Q: What does r2SCAN give for an O atom (bonded to 1 In, 1 Ga and 1 Zn; 3.84 Å from the defect) at interstitial H (charge +1; as a hydroxyl; nearest metals In at 2.5 Å, In at 2.7 Å, In at 2.7 Å, Zn at 2.7 Å and Ga at 2.7 Å) in InGaZnO4 (amorphous, quench rate = 3 K/ps) (remark: such values missed their lab check; a learned potential made the glass)?
A: The C_Q(¹⁷O) is 5.30 MHz and the electric-field-gradient (EFG) asymmetry η is 0.09.